Within LAK with a full core hole on r²SCAN geometries, an O atom (neighbours Ga at 1.80 Å (which has 4 O), Zn at 2.02 Å (5 O), In at 2.05 Å (5 O)) in amorphous In-Ga-Zn-O (In:Ga:Zn = 4:2:3) (no defects, quench #5, broadening = 1 eV, energy calibrated to expt. ZnO peak) (remark: such values missed their lab check; a learned potential made the glass) is found to have an O K-edge absorption threshold (taken at a cross-section of 0.25 Mb) of 531.27 eV, an O K-edge absorption centroid position in the 528–548 eV window of 538.98 eV, a X-ray absorption peak energy E_p (O K edge, 1st of 4 peaks) of 533.8 eV, an E_peak (O K-edge XAS, 2nd of 4 peaks) of 536.1 eV, an O K-edge absorption peak energy (3rd of 4 peaks) of 538.0 eV and a photon energy of the 4th of 4 absorption maxima at the oxygen K edge of 540.7 eV.
Magnesium incorporated on the indium sublattice neighboring a vacant indium site in c-indium sesquioxide (ground-state configuration in each charge state) was studied in DD-r²SCAN (remark: the pair may not be bound; its two charges lie on unlike sites or axes; not checked against measurements), where its charge-state transition level (-1/-3) referenced to the VBM equals 2.91 eV, its pressure coefficient of the (-1/-3) transition level relative to the valence band maximum equals 21 meV/GPa and its pressure coefficient of E_C − ε(-1/-3) equals 14 meV/GPa.
Lithium incorporated on the gallium sublattice neighboring a vacant oxygen site in beta-gallia (CN(O site) = 3 Ga at 1.91 Å on average, CN(Ga site) = 6 O at 2.00 Å on average, total moment 1 μ_B in the -1 charge state and 0 μ_B in the -2 charge state, using the metastable structure of the -2 charge state) was studied in HSE06 hybrid DFT (remark: one charge is never the lowest (negative U); the host also self-traps holes; such values missed their lab check), where its PL band width W(0 K) for hole capture by the -2 state equals 0.52 eV.
The band of the O-H stretch of hydrogen-bonded OH bonded to Ru and Si (one mode per cell) at the reacting site before the step O-H* + O-Ru(EtCp)* → (O)2Ru* + EtCpH (earlier: Ru(EtCp)(dmpd) binds at O-H and loses dmpd as Hdmpd; dmpd = 2,4-dimethylpentadienyl) on SiO2 (amorphous, surface OH: 4.1 nm⁻²) (computational cell 1.5 nm² in area) was studied in rev-vdW-DF2 (remark: not checked against measurements; one small patch, and a learned potential made the glass), where its IR intensity per cell with the field normal to the surface equals 70 km/mol.
Within r2SCAN meta-GGA, an O atom (bonded to 2 Ga and 2 Zn; 3.35 Å from the defect) at an O vacancy with one H 2.7 Å away (charge -1; as H on metal; the missing O was bonded to 1 In and 3 Zn; the metals nearest to the vacant site are In at 1.4 Å, Zn at 2.2 Å, Zn at 2.4 Å, Zn at 3.0 Å and In at 3.2 Å) in amorphous InGaZnO4 (remark: such values missed their lab check; a learned potential made the glass; metals trap two of the electrons, and in HSE06 such forms are almost never as stable as charge +1; includes a lasting rearrangement of the glass; the sign means little, as η is near 1) is found to have a ¹⁷O quadrupole coupling C_Q (eQV_zz/h) of 4.31 MHz and a quadrupolar asymmetry of 1.
Ge-S bond breaking by H2O in the water-solvated GeH2(OH)-SGeH3 cluster model of GeS2 (in pure water, 3 extra waters treated explicitly, associative pathway other than the most favorable one found) was studied in ωB97M-V/SMD//B3LYP-D4 (remark: this method missed its lab check; rough, as a constrained structure stands in for a saddle), where its ΔG‡ at 25 °C (maximum rise in G from the reactants or any prior minimum) equals 95.1 kJ mol⁻¹.
Within HSE06 hybrid DFT, tetragonal ZrO2:Si,Ti (P42/nmc, 3.12% Si and 3.12% Ti relative to all cations) (zero pressure, one Zr30SiTiO64 SQS) (remark: the same calculation in r2SCAN+rVV10 missed its lab check) is found to have an average clamped static dielectric constant of 47.9, a smallest principal static relative permittivity, strain-clamped of 19.7, an intermediate principal value of the clamped static dielectric tensor of 58.3 and an ε_max^S (static, largest principal value) of 65.6.
Within r²SCAN molecular dynamics, the recoil ejection of H from the surface of molybdenum (110) (clean starting surface, added hydrogen coverage 28.6 nm⁻²) (2.838 eV primary knock-on atom H in the topmost position, 1 H–Mo bond to the slab, directed along the normal toward vacuum, 0.84 nm² cell, 0 K, one simulation) is found to have a sphere-integrated magnetic moment on the H after 2.45 fs of 0.00 μB, a sphere-integrated magnetic moment on the H after 5.79 fs of 0.24 μB, a sphere-integrated magnetic moment on the H after 10.91 fs of 0.33 μB, a sphere-integrated magnetic moment on the H after 18.14 fs of 0.37 μB, a sphere-integrated magnetic moment on the H after 28.68 fs of 0.38 μB and a sphere-integrated magnetic moment on the H after 40.38 fs of 0.38 μB.